Calculated properties

When pyrite-type ZnO$_{2}$ (100) is calculated with DFT (r2SCAN), the surface energy γ is 0.80 J/m^2.
We ran DFT (r2SCAN) on the (331) surface of half-Heusler TiCoSb [F-43m] (no spin) (remark: may be polar) and found that its surface energy γ is 2.08 J/m^2.
We ran r²SCAN+U on orthorhombic MnRh$_{2}$O$_{4}$ (102) [Pnma, #62] (remark: perhaps lowered by a distortion) and found that its surface energy γ is 1.67 J/m^2.
We ran r²SCAN+rVV10 on rhombohedral BiTe$_{4}$ (01$\bar{1}$5) [R$\bar{3}$m, #166] and found that its surface energy γ is 0.25 J/m^2.
We ran r²SCAN+U on cubic AgPb$_{2}$IO$_{6}$ (221) [Pa$\bar{3}$, #205] (remark: perhaps lowered by a distortion) and found that its surface energy γ is 0.57 J/m^2.
When monoclinic MgZr$_{4}$N$_{6}$ (10$\bar{1}$) [C2/m, #12] is calculated with DFT (r2SCAN), the surface energy γ is 1.34 J/m^2.
When the (01-2) surface of CuAl2Si2As5 [P1] is calculated with DFT (r2SCAN), the surface energy γ is 0.82 J/m^2.
We ran DFT (r2SCAN) on the (01-15) surface of Sc5As3Te2 [R-3m] and found that its surface energy γ is 0.94 J/m^2.
When orthorhombic Hf$_{2}$Sn$_{4}$Ta$_{2}$O$_{13}$ (111) [C222$_{1}$, #20] is calculated with DFT (r2SCAN), the surface energy γ is 0.80 J/m^2.
We ran DFT (r2SCAN) on the (111) surface of Ba6Mg23Si [Fm-3m] and found that its surface energy γ is 0.60 J/m^2.
When tetragonal Ba$_{2}$SnSbO$_{6}$ (001) [P4/mmm, #123] is calculated with r²SCAN+rVV10, the surface energy γ is 0.84 J/m^2.
We ran DFT (r2SCAN) on tetragonal Cu$_{3}$ScS$_{4}$ (213) [I$\bar{4}$2m, #121] and found that its surface energy γ is 0.44 J/m^2.
We ran r²SCAN+rVV10 on the (201) surface of VO2F [Pnma] and found that its surface energy γ is 0.28 J/m^2.
When the (10-14) surface of AgNbO3 [R-3] is calculated with DFT (r2SCAN), the surface energy γ is 0.57 J/m^2.
When monoclinic ordered Ga$_{0.5}$Al$_{0.5}$F$_{2}$ (11$\bar{1}$) [Cc, #9] is calculated with DFT (r2SCAN), the surface energy γ is 0.71 J/m^2.
When the (001) surface of RhIrSe3 [P21/c] is calculated with r²SCAN+rVV10, the surface energy γ is 0.97 J/m^2.
When the (01-11) surface of K3Na3MgMn12Ga4As12Te4 [P-3m1] is calculated with DFT (r2SCAN), the surface energy γ is 0.52 J/m^2.
We ran DFT (r2SCAN) on the (01-13) surface of TaMoCN [P3m1] and found that its surface energy γ is 3.24 J/m^2.
We ran r²SCAN+rVV10 on triclinic TlNbI$_{3}$Br$_{2}$Cl (10$\bar{1}$) [P1, #1] and found that its surface energy γ is 0.16 J/m^2.
We ran r²SCAN+rVV10 on rhombohedral Te$_{3}$Se$_{3}$ (11$\bar{2}$3) [R$\bar{3}$, #148] and found that its surface energy γ is 0.22 J/m^2.
We ran DFT (r2SCAN) on the (3-1-21) surface of TiV2Mo6 [P-31m] and found that its surface energy γ is 3.05 J/m^2.
When monoclinic PdSiSe$_{3}$ (40$\bar{1}$) [C2/m, #12] is calculated with r²SCAN+rVV10, the surface energy γ is 0.18 J/m^2.
When tetragonal Au$_{4}$WO$_{5}$ (211) [I4, #79] is calculated with r²SCAN+U (remark: may be polar), the surface energy γ is 0.56 J/m^2.
When rhombohedral MgWMoN$_{4}$ (11$\bar{2}$0) [R3m, #160] is calculated with DFT (r2SCAN), the surface energy γ is 3.56 J/m^2.
We ran DFT (PBEsol) on the (12-38) surface of TiTaRe2 [R-3m] and found that its surface energy γ is 3.54 J/m^2.
We ran DFT (r2SCAN) on the (101) surface of HfAl2Ge [I4/mmm] and found that its surface energy γ is 1.34 J/m^2.
When tetragonal Li$_{3}$InP$_{2}$ (102) [P4$_{2}$/nmc, #137] is calculated with DFT (r2SCAN), the surface energy γ is 0.55 J/m^2.
We ran DFT (r2SCAN) on trigonal Zn$_{2}$CoMn$_{9}$N$_{12}$ (0001) [P3m1, #156] and found that its surface energy γ is 1.10 J/m^2.
We ran DFT (r2SCAN) on triclinic NaBa$_{4}$Ge$_{2}$ON$_{5}$ ($\bar{1}$41) [P$\bar{1}$, #2] and found that its surface energy γ is 0.69 J/m^2.
We ran r²SCAN+rVV10 on tetragonal NbNOF$_{6}$ (110) [P4$_{2}$cm, #101] and found that its surface energy γ is 0.20 J/m^2.
When hexagonal ZnTe (10$\bar{1}$2) [P6$_{4}$22, #181] is calculated with r²SCAN+rVV10, the surface energy γ is 0.39 J/m^2. In the lab, ZnTe (F-43m) shows a surface energy of 0.56 J/m² ((110) face, fracture energy, fracture experiments).
We ran DFT (r2SCAN) on tetragonal HfTaNi (310) [P4/mbm, #127] (treated as non-magnetic) and found that its surface energy γ is 2.45 J/m^2.